r2SCAN run on cubic perovskite strontium ferrate(IV) [Pm3̄m], neutral strontium vacancy (V_Sr), 35-atom supercell finished: mean outward shift of the defect site's first shell of neighbours = 0.065 Å, largest shift of a host atom = 0.069 Å
HSE06 run on TlO3Cl [R3m] (remark: doubtful: it relaxed to a cell whose proportions differ from the given one's by over 8%) finished: volume = 18.7 Å³ per atom
r2SCAN run on Ti₇Sn₄ [R3̄m], (101̄1) surface plane, 9.5 Å slab finished: density of states within about 0.2 eV of the Fermi level = 1.012 states/eV per atom
r²SCAN+rVV10 run on TiSnPtS6 [Cm], sheet, 1 layer finished: cleavage energy = 0.30 J/m²
HSE06 run on ordered In₀.₂Al₀.₈P [I4̄m2], neutral antisite aluminum on the indium sublattice (Al_In), supercell size: 50 atoms, reference: pure elements (remark: doubtful: it includes the strain energy of another functional's geometry) finished: formation energy = -0.89 eV
r²SCAN+SOC run on silicon dioxide [I4̄2d], iron-on-silicon substitution (Fe_Si), doped with 12.5% iron finished: net spin moment of the cell = 3.998 μB, largest spin moment on one atom = 3.266 μB, largest orbital moment on one atom, in size = 0.013 μB
WC run on stannite CCdTS [I4̄2m], arsenic-on-cadmium substitution (As_Cd), substitution level 1/4 (remark: doubtful) finished: net spin moment of the cell = 0.182 μB, largest spin moment on one atom = 0.024 μB
HSE06 run on LaPtGe2 [Cmcm] finished: computed band gap = 0.00 eV
PBEsol run on half-Heusler MgNiSb, indium-on-magnesium substitution (In_Mg), substitution level 1/8 finished: substitution energy = 0.52 eV
BEEF-vdW run on Sr₃Cu₂Ga₇ [C2/m], (100) surface plane, 9.1 Å slab (remark: doubtful: it includes the strain energy of another functional's geometry) finished: surface energy = 0.68 J/m²
PBEsol run on silver tetracyanoborate [P4̄3m], antimony-on-boron substitution (Sb_B), substitution level 1/4 finished: substitution energy = 3.95 eV
SevenNet-l3i5 (machine-learned potential) run on CaPt₃Si [I4mm], (100) surface plane, 4.0 Å slab finished: surface energy = 1.24 J/m²
PBEsol run on Sc₂Mn₂Ga₂C [C2/m], (100) surface plane, 8.7 Å slab (remark: doubtful) finished: surface energy = 2.24 J/m²
GW (G0W0@PBEsol) run on tellurium(VI) oxide [C2/m] finished: computed smallest direct gap = 5.038 eV
PBEsol run on Cr2WPt [Ama2] finished: density of states within about 0.4 eV of the Fermi level = 1.158 states/eV per atom, spin polarisation near the Fermi level = -3.29 %, largest spin moment on one atom = 0.740 μB, energy of mixing from Cr3Pt and W3Pt in the Pm-3n structure = 12.46 meV/atom
HSE06 run on zeta-V₄C₃, (101̄1) surface plane, 5.0 Å slab (remark: doubtful: it includes the strain energy of another functional's geometry) finished: surface energy = 3.61 J/m²